Computed values

Q: What does HSE06 give for Fe on Cu's site in Cu2InAlTe4 [I-4] (site 2c at 0 0.5 0.25)?
A: The transition level above valence band (+1/0) is 0.78 eV and the transition level below conduction band (+1/0) is 0.77 eV.

Task: estimate the HSE06 result for a B-on-N antisite defect (B_N) in tetragonal Sr₃BN₃ [No. 123] (2g site at (0, 0, 0.34)) (remark: further charges may be stable).
Answer: transition level above valence band (-1/-2) 0.80 eV and transition level below conduction band (-1/-2) 0.53 eV

Task: estimate the HSE06 result for an As monovacancy (V_As) in monoclinic Ti₂Rh₂SbAs [No. 6] (Wyckoff 1b, (x, y, z) = (0.62, 0.5, 0.37)) (remark: further charges may be stable).
Answer: transition level above valence band (-2/-3) 1.28 eV and transition level below conduction band (-2/-3) 0.22 eV

Q: What does HSE06 give for a Cl dopant on a S site (Cl_S) in stibnite Sb₂S₃ [No. 62] (4c lattice site at (0.38, 0.25, 0.56) in reduced coordinates)?
A: The transition level above valence band (+1/-1) is 1.46 eV and the transition level below conduction band (+1/-1) is 0.38 eV.

Q: What does HSE06 give for a Ho dopant on a Ba site (Ho_Ba) in rhombohedral Ba₇Zr(BO₃)₆ [No. 148] (3a site at (0, 0, 0)) (remark: further charges may be stable; 4f levels left out)?
A: The transition level above valence band (+1/0) is 5.11 eV and the transition level below conduction band (+1/0) is 0.63 eV.

Task: estimate the DD-RSH-CAM result for a Cu-on-Ta antisite defect (Cu_Ta) in orthorhombic Rb₂CuTaSe₄ [No. 70].
Answer: transition level above valence band (+1/0) 1.13 eV, transition level below conduction band (+1/0) 2.70 eV, transition level above valence band (0/-2) 2.15 eV, transition level below conduction band (0/-2) 1.69 eV, transition level above valence band (-2/-3) 3.05 eV and transition level below conduction band (-2/-3) 0.78 eV

Task: estimate the HSE06 result for H in an interstitial position (Hᵢ) in trigonal AlSnSbO₆ [No. 163].
Answer: transition level above valence band (+1/0) 3.53 eV and transition level below conduction band (+1/0) 0.03 eV

Q: What does HSE06 give for La vacancy in rhombohedral LaGaO3 [R-3c]?
A: The transition level above valence band (+1/-3) is 1.12 eV and the transition level below conduction band (+1/-3) is 4.35 eV.